Simulation summary

Crystal; Case; Method; Remark; Stable charge state at the Si VBM [e]; Equilibrium charge state at E_F = E_C in Si [e]
vacant Si site near the boundary between HfO2 and a Si(001) substrate; 0.3 Å into the Si from interface 2, the lower (001) face of Si against HfO2, at a site bonded to 2 O + 2 Si; TASK; "one site in one model; shallow levels aren't counted; includes a wider rearrangement of the stack"; 2; 0.00
Cu occupying a lattice site of Si with additional H near the interface between a film of SiO2 and its Si(001) substrate; 3.6 Å on the silicon side of interface no. 1; DFT (r2SCAN); "one site in one model; shallow levels aren't counted"; 0.00; -1
O vacancy near an interface of the HfO2/SiO2/Si(001) stack; 0.9 Å into the amorphous HfO2 from interface 3, the second SiO2/HfO2 interface, bonded to 2 hafnium and 1 silicon atoms; TASK; "one site in one model; shallow levels aren't counted; includes a wider rearrangement of the stack; its rebonding leaves an atom further out short of a bond; a lower structure may be missing"; 2; 0.00
O vacancy near an interface of the ZrO2/SiO2/Si(001) stack; interface 3, second contact of SiO2 with ZrO2, 2.7 Å into a-SiO2, Si/Zr coordination 1/1; HISS; "one site in one model; shallow levels aren't counted; includes a wider rearrangement of the stack"; 2; 0.00
vacant Si site near the boundary between Al2O3 and a Si(001) substrate; 3.0 Å into the Si from interface 2, the lower (001) face of Si against Al2O3, at a site bonded to 4 Si; TASK; "one site in one model; shallow levels aren't counted; includes a wider rearrangement of the stack; a broken-symmetry spin state"; 0.00; -2
S on Si's site near the interface of Si3N4 on Si(001); 3.3 Å into the Si from interface 1; hybrid DFT (HSE06); "one site in one model; shallow levels aren't counted"; 2; 0.00
O vacancy near an interface of the Hf0.5Zr0.5O2/SiO2/Si(001) stack; 0.1 Å into the amorphous Hf0.5Zr0.5O2 from interface 2, the first interface of SiO2 with Hf0.5Zr0.5O2, at a site bonded to 1 Si + 2 Zr; TASK; "one site in one model; shallow levels aren't counted; the defect moves or rebonds away from this site; includes a wider rearrangement of the stack; a lower state of another sort isn't counted; a lower structure may be missing"; 2; 0.00